crystal; system; functional; remark; result
polar-face SiO₂/4H-SiC interface model 3; "Si dangling bond (backed by three C) with P in place of the Si (charge 0; 0.5 Å into the 4H-SiC from the interface at the Si face (0001) of 4H-SiC; nearest its centre are P at 0.0 Å, C at 1.9 Å and C at 1.9 Å) in a stack"; PBEsol on HSE06 geometries; "atoms' shifts narrowly missed their lab check; one small model of the interface"; "defect-induced initial-state Si 2p CLS of a single atom at 3.3 Å from the centre of the defect 0.06 eV; defect-induced initial-state O 1s CLS of a single atom at 3.3 Å from the centre of the defect 0.01 eV; defect-induced initial-state O 1s CLS of a single atom at 3.5 Å from the centre of the defect 0.00 eV; defect-induced initial-state O 1s CLS of a single atom at 3.6 Å from the centre of the defect 0.01 eV"
a-Al₂O₃-coated a-SiO₂; "O vacancy (charge 0; 4.8 Å into the amorphous SiO2 from the interface; nearest its centre are Si at 1.2 Å, Si at 1.4 Å and O at 2.1 Å) in a stack"; PBEsol on HSE06 geometries; "atoms' shifts narrowly missed their lab check; one small model of the interface"; "defect-induced initial-state Si 2p CLS of a single atom at 1.2 Å from the centre of the defect -0.04 eV; defect-induced initial-state Si 2p CLS of a single atom at 1.4 Å from the centre of the defect -0.09 eV; defect-induced initial-state O 1s CLS of a single atom at 2.1 Å from the centre of the defect 0.13 eV; defect-induced initial-state O 1s CLS of a single atom at 2.3 Å from the centre of the defect 0.10 eV; defect-induced O 1s XPS binding energy shift in the initial-state approximation, averaged over the 3 atoms forming the lower-valued of 2 sets located 2.5 Å from the center of the defect -0.02 eV; defect-induced initial-state O 1s binding-energy shift for one atom 2.5 Å from the defect center (higher-valued of 2 site types at that distance) 0.02 eV"
amorphous HfO2 on amorphous SiO2; "interstitial O (charge -2; 1.4 Å into the amorphous SiO2 from the interface; nearest its centre are O at 0.0 Å, Si at 1.6 Å and Hf at 2.0 Å) in a stack"; PBEsol on HSE06 geometries; "atoms' shifts narrowly missed their lab check; one small model of the interface; includes a wider rearrangement of the stack"; "defect-induced initial-state Si 2p CLS of a single atom at 1.6 Å from the centre of the defect -0.52 eV; defect-induced initial-state Hf 4f CLS of a single atom at 2.0 Å from the centre of the defect -0.61 eV; initial-state O 1s BE shift due to the defect for the atom with the lower of 2 distinct values 2.6 Å from its center -0.57 eV; defect-induced initial-state O 1s binding-energy shift for one atom 2.6 Å from the defect center (higher-valued of 2 site types at that distance) -0.51 eV; defect-induced initial-state O 1s CLS of a single atom at 2.7 Å from the centre of the defect -0.05 eV; defect-induced initial-state O 1s CLS of a single atom at 2.8 Å from the centre of the defect -0.87 eV"
Si4O5N2 on Si(001); "Si dangling bond (backed by two N and one O) with added Cl (charge 0; 4.2 Å into the amorphous Si4O5N2 from the interface; nearest its centre are Cl at 1.0 Å, Si at 1.0 Å and O at 2.1 Å) in a stack"; PBEsol on HSE06 geometries; "atoms' shifts narrowly missed their lab check; one small model of the interface"; "defect-induced initial-state Si 2p CLS of a single atom at 3.6 Å from the centre of the defect -0.03 eV; defect-induced initial-state O 1s CLS of a single atom at 3.7 Å from the centre of the defect -0.08 eV; initial-state Si 2p BE shift due to the defect for the atom with the lower of 2 distinct values 3.7 Å from its center -0.03 eV; defect-induced initial-state Si 2p binding-energy shift for one atom 3.7 Å from the defect center (higher-valued of 2 site types at that distance) 0.15 eV; defect-induced initial-state N 1s CLS of a single atom at 3.9 Å from the centre of the defect 0.04 eV; defect-induced initial-state O 1s CLS of a single atom at 4.3 Å from the centre of the defect 0.03 eV"
nitrided SiO2 on Si(001); "Si dangling bond (backed by three O) with added Cl (charge 0; 5.7 Å into the amorphous SiO2 from the interface; nearest its centre are Cl at 1.0 Å, Si at 1.0 Å and O at 2.1 Å) in a stack"; PBEsol on HSE06 geometries; "atoms' shifts narrowly missed their lab check; one small model of the interface"; "defect-induced initial-state Si 2p CLS of a single atom at 1.0 Å from the centre of the defect 0.83 eV; initial-state O 1s BE shift due to the defect for the atom with the lower of 2 distinct values 2.1 Å from its center 0.23 eV; defect-induced O 1s core-level binding energy shift (initial-state approximation, mean of 2 atoms at 2.1 Å from the defect centre, higher-valued of 2 groups there) 0.30 eV; defect-induced initial-state Si 2p CLS of a single atom at 3.0 Å from the centre of the defect 0.10 eV; defect-induced initial-state O 1s CLS of a single atom at 3.2 Å from the centre of the defect 0.05 eV; initial-state contribution to the defect-induced Si 2p binding-energy shift ΔEB, averaged over 2 atoms at a distance of 3.3 Å from the defect center 0.16 eV"
amorphous SiO₂ layer between (001)-oriented TiN electrodes with an additional 1.7 oxygen atoms per square nanometre; "Al on N's site (2.0 Å into the amorphous SiO2 from the electrode's outer plane; nearest its centre are Al at 0.0 Å, O at 1.8 Å and O at 1.8 Å) in a stack"; PBEsol on r2SCAN geometries; "atoms' shifts narrowly missed their lab check; one small model of the interface; atoms move off their sites"; "defect-induced initial-state Si 2p CLS of a single atom at 3.2 Å from the centre of the defect 0.39 eV; defect-induced initial-state Ti 2p CLS of a single atom at 3.3 Å from the centre of the defect -0.21 eV; defect-induced initial-state O 1s CLS of a single atom at 3.3 Å from the centre of the defect 0.43 eV; defect-induced initial-state N 1s CLS of a single atom at 3.3 Å from the centre of the defect 0.06 eV; defect-induced initial-state N 1s CLS of a single atom at 3.4 Å from the centre of the defect 0.15 eV; defect-induced initial-state N 1s CLS of a single atom at 3.5 Å from the centre of the defect 0.29 eV"
SiO₂ on (11̄00) GaN; "O vacancy (charge 0; 1.4 Å into the amorphous SiO2 from the interface; nearest its centre are Si at 1.4 Å, Si at 1.4 Å and O at 2.2 Å) in a stack"; PBEsol on HSE06 geometries; "atoms' shifts narrowly missed their lab check; one small model of the interface"; "initial-state Si 2p BE shift due to the defect for the atom with the lower of 2 distinct values 1.4 Å from its center -0.09 eV; defect-induced initial-state Si 2p binding-energy shift for one atom 1.4 Å from the defect center (higher-valued of 2 site types at that distance) -0.01 eV; defect-induced initial-state O 1s CLS of a single atom at 2.2 Å from the centre of the defect 0.22 eV; defect-induced initial-state O 1s CLS of a single atom at 2.5 Å from the centre of the defect 0.00 eV; defect-induced initial-state N 1s CLS of a single atom at 2.6 Å from the centre of the defect -0.07 eV; initial-state ΔBE(O 1s) due to the defect (single atom, 3rd highest ΔBE of 3 site types 2.7 Å from defect center) -0.15 eV"
nitrided SiO2 on Si0.75Ge0.25(110) strained to Si; "Si dangling bond (backed by two Si and one Ge) (charge 0; spin moment 1 μB; 0.7 Å into the Si0.75Ge0.25 from the interface; nearest its centre are Si at 0.0 Å, Si at 2.3 Å and Si at 2.3 Å) in a stack"; PBEsol on HSE06 geometries; "atoms' shifts narrowly missed their lab check; one small model of the interface"; "defect-induced initial-state Si 2p CLS of a single atom at 0.0 Å from the centre of the defect 0.13 eV; initial-state contribution to the defect-induced Si 2p binding-energy shift ΔEB, averaged over 2 atoms at a distance of 2.3 Å from the defect center 0.01 eV; defect-induced initial-state Ge 2p CLS of a single atom at 2.4 Å from the centre of the defect -0.01 eV; defect-induced initial-state O 1s CLS of a single atom at 3.1 Å from the centre of the defect -0.02 eV; defect-induced initial-state O 1s CLS of a single atom at 3.4 Å from the centre of the defect 0.00 eV; initial-state contribution to the defect-induced Si 2p binding-energy shift ΔEB, averaged over 3 atoms at a distance of 3.8 Å from the defect center 0.01 eV"
Si₃N₄/Si(001); "N vacancy with added 2 F (charge 0; spin moment 1 μB; at the interface; nearest its centre are F at 1.2 Å, F at 1.2 Å and Si at 1.9 Å) in a stack"; PBEsol on HSE06 geometries; "atoms' shifts narrowly missed their lab check; one small model of the interface"; "defect-induced initial-state Si 2p CLS of a single atom at 1.9 Å from the centre of the defect 0.09 eV; defect-induced initial-state Si 2p CLS of a single atom at 2.3 Å from the centre of the defect 0.17 eV; initial-state N 1s BE shift due to the defect for the atom with the lower of 2 distinct values 2.7 Å from its center -0.07 eV; defect-induced initial-state N 1s binding-energy shift for one atom 2.7 Å from the defect center (higher-valued of 2 site types at that distance) 0.13 eV; defect-induced initial-state Si 2p CLS of a single atom at 2.8 Å from the centre of the defect -0.51 eV; defect-induced initial-state N 1s CLS of a single atom at 2.9 Å from the centre of the defect 0.20 eV"
HfO₂/SiO₂ gate stack on Si(001); "Si dangling bond (backed by two Si and one O) (charge 0; spin moment 1 μB; 0.6 Å into the Si from the Si/SiO2 interface at the channel's upper face; nearest its centre are Si at 0.0 Å, O at 1.7 Å and Si at 2.3 Å) in a stack"; PBEsol on HSE06 geometries; "atoms' shifts narrowly missed their lab check; one small model of the interface"; "initial-state contribution to the defect-induced Si 2p binding-energy shift ΔEB, averaged over 3 atoms at a distance of 3.6 Å from the defect center 0.03 eV; defect-induced initial-state Si 2p CLS of a single atom at 3.7 Å from the centre of the defect -0.01 eV; defect-induced initial-state Si 2p CLS of a single atom at 3.8 Å from the centre of the defect -0.02 eV; defect-induced initial-state O 1s CLS of a single atom at 3.8 Å from the centre of the defect -0.01 eV; initial-state contribution to the defect-induced Si 2p binding-energy shift ΔEB, averaged over 2 atoms at a distance of 3.9 Å from the defect center 0.01 eV; defect-induced initial-state O 1s CLS of a single atom at 4.0 Å from the centre of the defect 0.00 eV"
Al2O3/SiO2 on Si(001); "Si dangling bond (backed by two Si and one O) (charge +1; 1.0 Å into the Si from the Si/SiO2 interface at the channel's upper face; nearest its centre are Si at 0.0 Å, O at 1.6 Å and Si at 2.3 Å) in a stack"; PBEsol on HSE06 geometries; "atoms' shifts narrowly missed their lab check; one small model of the interface"; "defect-induced initial-state Si 2p CLS of a single atom at 0.0 Å from the centre of the defect 1.44 eV; defect-induced initial-state O 1s CLS of a single atom at 1.6 Å from the centre of the defect 1.05 eV; initial-state contribution to the defect-induced Si 2p binding-energy shift ΔEB, averaged over 2 atoms at a distance of 2.3 Å from the defect center 0.71 eV; defect-induced initial-state Si 2p CLS of a single atom at 3.1 Å from the centre of the defect 0.55 eV; initial-state Si 2p BE shift due to the defect for the atom with the lower of 2 distinct values 3.3 Å from its center 0.48 eV; defect-induced initial-state Si 2p binding-energy shift for one atom 3.3 Å from the defect center (higher-valued of 2 site types at that distance) 0.54 eV"